First-principles data

rhombohedral BaTiO3 (space group R3m), -1.6% biaxial strain in the (11-20) plane by DFT (PBEsol) -> strain energy 5.911 meV per atom, direction-averaged in-plane stress σip (positive for tension) -4.869 GPa
Ir3Cu (space group Pmmm, orthorhombic) by DFT (PBEsol) -> B0 327 GPa